DFT results

Crystal  System  Method  Remark  Result
tetragonal-phase Hf₀.₅Zr₀.₅O₂ with space group P42/nmc  clamped to the polar phase's (111) plane at -1% biaxial strain, in its own lowest orientation, one quasi-random Hf16Zr16O64 cell  LDA  not checked against measurements  computed band gap 4.2 eV
a-InGaZnO₄ cooled at a rate of 270 × 10¹² K/s  O atom (bonded to 3 In and 1 Ga; 3.34 Å from the defect) at an O vacancy holding one H (charge +1; as H on metal; the missing O was bonded to 2 In and 1 Ga; nearest metals Ga at 1.9 Å, In at 2.3 Å, In at 2.6 Å, Zn at 2.8 Å and In at 3.1 Å)  r2SCAN  not checked against measurements; a learned potential made the glass; without the cell's charged background, about 0.2 eV higher per unit of positive charge; with the core hole its sign may differ  O 1s binding energy shift in the initial-state approximation, relative to the O mean in the pristine film 0.81 eV; initial-state O 1s core-level binding energy shift relative to the same atom in the defect-free structure 0.29 eV